RbBa2SbO (space group P4/mmm, No. 123)
functional: MS1
hole mass (harmonic mean over directions): 0.285 m_e

CaGa2S2Te2 (space group C2, No. 5)
functional: DFT (r2SCAN)
hole mass (harmonic mean over directions): 0.512 m_e

In5AlP3As3 (space group P3m1)
functional: SCAN
hole mass (harmonic mean over directions): 0.128 m_e

SnPb3Cl4I4 (space group P1)
functional: rVV10
remark: doubtful: it relaxed to a cell whose proportions differ from the given one's by over 8%
hole mass (harmonic mean over directions): 1.515 m_e
shear modulus (Hill average): 5.54 GPa
Young's modulus (Hill average): 15.31 GPa
highest zone-centre vibration of the computed cell: 182.7 cm⁻¹
energy of mixing from PbClI and SnClI in the C2/m structure: 0.233 meV/atom
Poisson's ratio (Hill average): 0.382

Zn2SnGeO6 (space group R3, No. 146)
functional: DFT (PBEsol)
hole mass (harmonic mean over directions): 2.197 m_e
shear modulus (Hill average): 47.25 GPa
Young's modulus (Hill average): 129.5 GPa
elastic constant C11: 317.3 GPa
elastic constant C12: 152.5 GPa

ScNbS4 (space group C2/m, No. 12)
functional: MS-PBEl
remark: doubtful
hole mass (harmonic mean over directions): 1.107 m_e

RbAg2YCl6 (space group R-3, No. 148)
functional: DFT (LDA)
remark: doubtful
hole mass (harmonic mean over directions): 2.677 m_e

Li2CdSiSe2Te2 (space group C2, No. 5)
functional: DFT (r2SCAN)
hole mass (harmonic mean over directions): 1.181 m_e

Al7NP6 (space group I-4m2, No. 119)
functional: r2SCAN+rVV10
hole mass (harmonic mean over directions): 0.395 m_e

TlAlCl2F4 (space group C2/m, No. 12)
functional: DFT (r2SCAN)
remark: doubtful
hole mass (harmonic mean over directions): 1.202 m_e

CsLiTe (space group P-6m2)
functional: MGGAC
remark: doubtful
hole mass (harmonic mean over directions): 0.974 m_e

CdZrSeO6 (space group P312)
functional: DFT (PBEsol)
remark: doubtful
hole mass (harmonic mean over directions): 2.903 m_e

Na3In3SeS5 (space group P31m, No. 157)
functional: DFT (r2SCAN)
hole mass (harmonic mean over directions): 0.749 m_e
highest zone-centre vibration of the computed cell: 282.6 cm⁻¹
energy of mixing from NaInSe2 and NaInS2 in the P-3m1 structure: 4.391 meV/atom

TlAl3P4 (space group P3m1, No. 156)
functional: SG4
hole mass (harmonic mean over directions): 0.292 m_e

ScGaAl2N4 (space group P2/m, No. 10)
functional: DFT (PBEsol)
hole mass (harmonic mean over directions): 0.512 m_e
shear modulus (Hill average): 164.6 GPa
Young's modulus (Hill average): 401.1 GPa
Poisson's ratio (Hill average): 0.218
longitudinal speed of sound in a polycrystal: 9.557 km/s

NaLaOsH6 (space group F-43m, No. 216)
functional: DFT (PBEsol)
hole mass (harmonic mean over directions): 2.384 m_e
shear modulus (Hill average): 35.19 GPa
Young's modulus (Hill average): 89.25 GPa
elastic constant C11: 113.9 GPa
elastic constant C12: 39.28 GPa

Cs4AuCuAs2 (space group C2/m, No. 12)
functional: r2SCAN+rVV10
hole mass (harmonic mean over directions): 0.992 m_e

Cs2SrZnBr6 (space group Fm-3m, No. 225)
functional: MS0
remark: doubtful
hole mass (harmonic mean over directions): 1.474 m_e

K2SnGeBr6 (space group R3)
functional: DFT (LDA)
hole mass (harmonic mean over directions): 0.143 m_e

AlNbO4 (space group I-4m2), started as I-4m2
functional: AM05
hole mass (harmonic mean over directions): 2.613 m_e

Al2Ga3Sb2As3 (space group Cm, No. 8)
functional: DFT (r2SCAN)
hole mass (harmonic mean over directions): 0.160 m_e
highest zone-centre vibration of the computed cell: 353.7 cm⁻¹
energy of mixing from Al5Sb2As3 and Ga5Sb2As3 in the Cm structure: -6.465 meV/atom

In2PSb (space group Pmn21)
functional: mBJ
remark: doubtful: the gap is so narrow that the bands may be inverted
hole mass (harmonic mean over directions): 0.088 m_e

NiO2F2 (space group P-1, No. 2)
functional: r2SCAN+rVV10
remark: doubtful
hole mass (harmonic mean over directions): 3.950 m_e

KCu3Se2 (space group P-3m1, No. 164)
functional: HLE17
hole mass (harmonic mean over directions): 0.880 m_e